Calculated properties

V2GaN (P63/mmc) by r2SCAN + SOC -> magnetocrystalline anisotropy energy per unit volume 0.12 MJ/m³, magnetocrystalline anisotropy energy 0.017 meV per magnetic atom
Sr4Mg (No. 87) by r²SCAN -> DOS at E_F 1.06 per eV per atom, unrenormalised electronic heat capacity coefficient 12.45 mJ/(mol K²)
TbAuSn (No. 186) by r²SCAN -> EFG V_zz (Au) 3.77 ×10²¹ V/m², asymmetry parameter of the electric field gradient at Au 0.00, absolute value of the nuclear quadrupole coupling constant of gold 49.9 MHz, maximum gold nuclear quadrupole resonance (NQR) frequency 24.9 MHz
PdPt2AuO6 (No. 65) by r²SCAN -> EFG V_zz (Au) -25.9 ×10²¹ V/m², asymmetry parameter of the electric field gradient at Au 0.75, absolute value of the nuclear quadrupole coupling constant of gold 342 MHz, maximum gold nuclear quadrupole resonance (NQR) frequency 186 MHz
Ga3AlO6 (No. 2), neutral vacant aluminum site, Al-rich by r²SCAN (remark: ends as Ga on Al's site beside a vacancy of Ga) -> defect formation energy 12.69 eV
Ag2InGaO4 (No. 164) by HSE06 + SOC -> intrinsic thermopower at 900 K -587 μV/K
Mg4Sb2O9 (No. 165), substitutional iron impurity at the magnesium site, site 4d at 1/3 2/3 0.31, in the growth that favours it most by r2SCAN with HSE06 band edges -> defect formation enthalpy with the Fermi energy at midgap -0.12 eV
Fr5AuPoO2 (P4/mmm), 197Au Mössbauer spectrum by r2SCAN+rVV10 -> nuclear quadrupole splitting of Au -6.50 mm/s, EFG V_zz (Au) -61.3 ×10²¹ V/m², asymmetry parameter of the electric field gradient at Au 0.00